Calculated properties

crystal; case; theory; remark; energy difference from the wurtzite phase, E − E_wurtzite [meV per formula unit]
rs-Zn₀.₆₇Mg₀.₃₃O with 4.17% Sn and 4.17% charge-compensating vacancies on the cation sites; no applied stress, one SQS realization with cell contents Zn₂₈Mg₁₆Sn₂O₄₈; r2SCAN+rVV10; this method missed its lab check; -46.2
lithium and gallium co-doped zinc blende ZnO, 16.7 at.% Li and 16.7 at.% Ga on the cation sublattice; no applied stress, one SQS realization with cell contents Zn₃₂Li₈Ga₈O₄₈; GGA-PBEsol; not checked against measurements; -3.8
lithium and zirconium co-doped zinc blende GaN, 8.33 at.% Li and 16.7 at.% Zr on the cation sublattice; no applied stress, one SQS realization with cell contents Ga₃₆Zr₈Li₄N₄₈; DFT-LDA; not checked against measurements; 74.7
zinc blende ZnO doped with Ce on 4.17% of cation sites, charge-compensated by cation vacancies on 4.17% of cation sites; no applied stress, one SQS realization with cell contents Zn₄₄Ce₂O₄₈; r2SCAN meta-GGA; not checked against measurements; 18.9
AlN:Ca,Sn (25 and 25 cat%, respectively), layered hexagonal structure with the layers fixed flat; no applied stress, one SQS realization with cell contents Al₂₄Ca₁₂Sn₁₂N₄₈; DFT-LDA; not checked against measurements; 166.9
boron and gadolinium co-doped zinc blende AlN, 12.5 at.% B and 12.5 at.% Gd on the cation sublattice; no applied stress, one SQS realization with cell contents Al₃₆B₆Gd₆N₄₈; r2SCAN meta-GGA; not checked against measurements; 45.5
rock salt ZnO with Sc on 8.33% of the cation sites and compensating vacancies on 4.17% of the cation sites; stress-free, one quasi-random Zn42Sc4O48 cell; DFT-LDA; the same calculation in r2SCAN+rVV10 missed its lab check; 109.2
rock salt Al0.67Sc0.33N with As on 4.17% of the anion sites; no applied stress, one SQS realization with cell contents Al₃₂Sc₁₆N₄₆As₂; r2SCAN meta-GGA; the same calculation in r2SCAN+rVV10 missed its lab check; 241.2
lanthanum-doped, cation-deficient Zn₀.₆₇Mg₀.₃₃O, hexagonal BN-like polymorph with planarity enforced, 4.17% dopant and 2.08% compensating vacancies on cation sites; no applied stress, one SQS realization with cell contents Zn₂₉Mg₁₆La₂O₄₈; GGA-PBEsol; not checked against measurements; 44.5
zinc blende GaN with Li on 12.5% of the cation sites and Zr on 25% of the cation sites; stress-free, one quasi-random Ga30Zr12Li6N48 cell; r2SCAN+rVV10; not checked against measurements; 99.1
rock salt AlN with Zn on 16.7% of the cation sites and Ge on 16.7% of the cation sites; stress-free, one quasi-random Al32Zn8Ge8N48 cell; r2SCAN meta-GGA; the same calculation in r2SCAN+rVV10 missed its lab check; 535.9
zinc blende Al0.67Sc0.33N with C on 2.08% of the anion sites and O on 2.08% of the anion sites; no applied stress, one SQS realization with cell contents Al₃₂Sc₁₆CN₄₆O; DFT-LDA; not checked against measurements; 110.8